Compound  Symmetry  System  Functional  Remark  Result  measured
La₂Fe₂Al₂C  C2/m  K atom occupying a La lattice site, 1/8 substitution  DFT-r2SCAN  -  a-axis lattice constant 11.32 Å; unit-cell edge length b 4.197 Å; c lattice constant 7.507 Å; average distance from the dopant site to its 2 nearest neighbors 2.976 Å; ΔV/V (per-atom volumes) 0.343 %  -
LaPd₅Ag₂  C2/m  -  DFT-r2SCAN  -  a-axis lattice constant 5.961 Å; unit-cell edge length b 5.960 Å; c lattice constant 8.347 Å  -
BaPd₃Ge  Imma  -  DFT-r2SCAN  -  a-axis lattice constant 5.774 Å; unit-cell edge length b 9.407 Å; c lattice constant 8.026 Å  -
Chevrel-phase Mo₃Se₄  -  -  DFT-r2SCAN  -  a-axis lattice constant 9.770 Å; c lattice constant 11.35 Å  a = 9.54, c = 11.21 Å
Ti3Pd4  I4/mmm  -  DFT-r2SCAN  -  a-axis lattice constant 3.242 Å; c lattice constant 20.67 Å; D_calc 8.704 g/cc; average nearest-neighbor distance 2.632 Å; shortest nearest-neighbor distance 2.603 Å  -
Ti4AlN3  P63/mmc  -  DFT-PBEsol  -  a-axis lattice constant 2.965 Å; c lattice constant 23.25 Å  a = 2.99, c = 23.37 Å
ordered GeS₀.₁₂₅Se₀.₂₅Te₀.₆₂₅  P1  -  DFT-PBEsol  -  a-axis lattice constant 4.164 Å; unit-cell edge length b 7.024 Å; c lattice constant 14.12 Å  -
Hf₅Si₄  P4₁2₁2  As atom occupying a Si lattice site (site 1 of 2), 1/16 substitution  DFT-r2SCAN  -  a-axis lattice constant 7.040 Å; c lattice constant 12.85 Å; average distance from the dopant site to its 9 nearest neighbors 2.770 Å; ΔV/V (per-atom volumes) 0.178 %  -
Sc₂Rh₃Sn₂  R3m  Bi atom occupying a Sn lattice site (11-fold site), 1/8 substitution  DFT-r2SCAN  -  a-axis lattice constant 4.498 Å; c lattice constant 21.93 Å; average distance from the dopant site to its 11 nearest neighbors 3.006 Å; ΔV/V (per-atom volumes) 0.556 %  -
Hf₂TaAu  P4/mmm  Mo atom occupying a Ta lattice site, 1/8 substitution  DFT-r2SCAN  -  a-axis lattice constant 3.368 Å; c lattice constant 6.859 Å; average distance from the dopant site to its 8 nearest neighbors 2.860 Å; ΔV/V (per-atom volumes) -0.649 %  -
Ga4TeSe2S  P3m1  As substituting for S, 1 in 4  r²SCAN+D3(BJ)  -  a-axis lattice constant 3.803 Å; c lattice constant 15.96 Å; average distance from the dopant site to its 3 nearest neighbors 2.423 Å; ΔV/V (per-atom volumes) -0.429 %  -
SrLa₂SnO₆  P2₁/c  -  DFT-HSE06  -  a-axis lattice constant 9.312 Å; unit-cell edge length b 5.624 Å; c lattice constant 5.993 Å; D_calc 6.140 g/cc; average nearest-neighbor distance 2.172 Å; β (conventional cell) 91.36 degrees  -
rutile SnO₂  P4₂/mnm  Ge atom occupying an O lattice site, 25% Ge doping  DFT-r2SCAN  -  a-axis lattice constant 5.962 Å; c lattice constant 3.077 Å; average distance from the dopant site to its 3 nearest neighbors 2.565 Å; ΔV/V (per-atom volumes) 42.42 %  -
Ti₃FeRh₂  P4/mmm  -  DFT-r2SCAN  -  a-axis lattice constant 2.939 Å; c lattice constant 9.763 Å; D_calc 7.981 g/cc; average nearest-neighbor distance 2.612 Å; shortest nearest-neighbor distance 2.555 Å  -
Ag5Al2  R-3m  -  DFT-r2SCAN  -  a-axis lattice constant 2.907 Å; c lattice constant 48.08 Å; D_calc 8.396 g/cc; average nearest-neighbor distance 2.810 Å; shortest nearest-neighbor distance 2.763 Å  -
ZrNiBi  F-43m  -  DFT-r2SCAN  -  a-axis lattice constant 6.242 Å; D_calc 9.802 g/cc; average nearest-neighbor distance 2.703 Å; mean nearest-neighbour (NN) distance of nickel for a coordination number of 8 2.703 Å  -
CoCu₂Al₈  C2/m  -  DFT-r2SCAN  -  a-axis lattice constant 16.48 Å; unit-cell edge length b 4.113 Å; c lattice constant 4.995 Å; D_calc 4.115 g/cc; average nearest-neighbor distance 2.439 Å; β (conventional cell) 106.7 degrees  -
VMo₅Ge₂  P-4m2  -  DFT-r2SCAN  -  a-axis lattice constant 4.924 Å; c lattice constant 4.851 Å  -
VMo₃Ge₅Si₃  Pm  -  DFT-r2SCAN  -  a-axis lattice constant 6.248 Å; unit-cell edge length b 3.367 Å; c lattice constant 8.524 Å  -
W₅MoN₆  P3m1  Nb atom occupying a W lattice site (site 5 of 5), 1/20 substitution  DFT-r2SCAN  -  a-axis lattice constant 2.918 Å; c lattice constant 19.11 Å; average distance from the dopant site to its 4 nearest neighbors 2.096 Å; ΔV/V (per-atom volumes) 0.485 %  -
Mn₄SnO₈  C2/m  -  DFT-r2SCAN  not the ground state  a-axis lattice constant 10.13 Å; unit-cell edge length b 5.632 Å; c lattice constant 5.523 Å  -
stannite Cu₂ZnGeTe₄  -  Pb atom occupying a Cu lattice site, 1/8 substitution  DFT-r2SCAN  -  a-axis lattice constant 6.124 Å; c lattice constant 12.20 Å; average distance from the dopant site to its 4 nearest neighbors 3.033 Å; ΔV/V (per-atom volumes) 5.045 %  -
orthorhombic perovskite CaTiO₃  -  Zn atom occupying a Ca lattice site, 1/8 substitution  DFT-PBEsol  -  a-axis lattice constant 5.458 Å; unit-cell edge length b 7.586 Å; c lattice constant 5.319 Å; average distance from the dopant site to its 8 nearest neighbors 2.463 Å; ΔV/V (per-atom volumes) -0.022 %  -
AgInSe₂  R-3m  -  DFT-r2SCAN  -  a-axis lattice constant 3.965 Å; c lattice constant 19.89 Å  a = 3.947, c = 19.884 Å (α-NaFeO2 type, 300 K, high-pressure phase, metastable at 1 bar)
PtAuCuIn  I-4m2  Fe substituting for Pt, 1 in 8  DFT-r2SCAN  -  a-axis lattice constant 4.026 Å; c lattice constant 7.909 Å; average distance from the dopant site to its 12 nearest neighbors 2.805 Å; ΔV/V (per-atom volumes) -0.164 %  -
A7 Sb  -  substitutional Au, 1.85% Au doping  DFT-r2SCAN  -  a-axis lattice constant 4.313 Å; c lattice constant 11.53 Å; average distance from the dopant site to its 6 nearest neighbors 2.947 Å; ΔV/V (per-atom volumes) -1.972 %  -
ordered In₀.₂₅Al₀.₇₅P  R3m  Cd atom occupying an In lattice site, 1/4 substitution  DFT-r2SCAN  -  a-axis lattice constant 3.926 Å; c lattice constant 39.01 Å; average distance from the dopant site to its 4 nearest neighbors 2.514 Å; ΔV/V (per-atom volumes) -0.352 %  -
anti-NiAs-type NbN  -  Re atom occupying a Nb lattice site, 1/18 substitution  DFT-r2SCAN  -  a-axis lattice constant 2.959 Å; c lattice constant 5.600 Å; average distance from the dopant site to its 6 nearest neighbors 2.151 Å; ΔV/V (per-atom volumes) -0.382 %  -
Cd₆S₄SeTe  P1  -  DFT-r2SCAN  -  a-axis lattice constant 4.269 Å; unit-cell edge length b 7.378 Å; c lattice constant 11.28 Å  -
InGaPSb  Pmm2  -  DFT-r2SCAN  -  a-axis lattice constant 4.226 Å; unit-cell edge length b 4.251 Å; c lattice constant 12.07 Å; D_calc 5.165 g/cc; average nearest-neighbor distance 2.568 Å; shortest nearest-neighbor distance 2.447 Å  -
Ni₂CuAl  I-4m2  Au atom occupying a Ni lattice site (site 1 of 2), 1/16 substitution  DFT-PBEsol  -  a-axis lattice constant 3.572 Å; c lattice constant 7.204 Å; average distance from the dopant site to its 12 nearest neighbors 2.603 Å; ΔV/V (per-atom volumes) 2.103 %  -
Mg₈Bi  I4/mmm  -  DFT-r2SCAN  -  a-axis lattice constant 9.757 Å; c lattice constant 4.428 Å  -